{"compound": "La3Si2", "space_group": "No. 127", "method": "r2SCAN+D3(BJ)", "remark": "doubtful: it includes the strain energy of another functional's geometry", "formation energy [eV/atom]": -0.72}
{"compound": "CdI2-type hafnium(IV) sulfide", "method": "SevenNet-0 (machine-learned potential)", "remark": "doubtful: it includes the strain energy of another functional's geometry", "formation energy [eV/atom]": -1.55}
{"compound": "AuPb2Sn2", "space_group": "No. 41", "method": "PET-MAD-S 1.6 (machine-learned potential)", "formation energy [eV/atom]": -0.02}
{"compound": "Co2TaNb5S12", "space_group": "No. 150", "method": "LAK", "remark": "doubtful: it includes the strain energy of another functional's geometry", "formation energy [eV/atom]": -1.09}
{"compound": "α-germanium(II) selenide", "space_group": "No. 62", "system": "nanosheet, 1 layer", "method": "DFT (PBE)", "remark": "doubtful: it includes the strain energy of another functional's geometry", "formation energy [eV/atom]": -0.21}
{"compound": "WMoSeS3", "space_group": "No. 156", "method": "rev-vdW-DF2", "formation energy [eV/atom]": -0.89}
{"compound": "Hf4ZrSe10", "space_group": "No. 12", "system": "nanosheet, 1 layer", "method": "DFT (LDA)", "remark": "doubtful: it includes the strain energy of another functional's geometry", "formation energy [eV/atom]": -1.31}
{"compound": "Ga4AlSb5", "space_group": "No. 160", "method": "PBEsol+D3", "remark": "doubtful: it includes the strain energy of another functional's geometry", "formation energy [eV/atom]": -0.11}